With LDA, we obtain for the (10-10) surface plane of CaCu2Ge (P63/mmc, #194) (t_film = 3.6 Å) a calculated energy band gap of 0.00 eV. With GAM, we obtain for the (10-11) surface of PdNi2Sn4 (R-3m) (10.6 Å film) (remark: doubtful: it includes the strain energy of another functional's geometry) a surface energy per unit area of 0.62 J m⁻². With vdW-DF2, we obtain for a neutral missing In atom in In2TeS4 (I4/m, #87) (simulation box of 28 atoms) a net spin magnetisation per cell of 2.999 Bohr magnetons and a max. atomic spin moment ms of 0.347 Bohr magnetons. With HSE12s, we obtain for the (001) surface plane of Sc2ZrN3 (Immm, #71) (t_film = 4.8 Å) (remark: doubtful: it includes the strain energy of another functional's geometry) a surface energy per unit area of 3.07 J m⁻².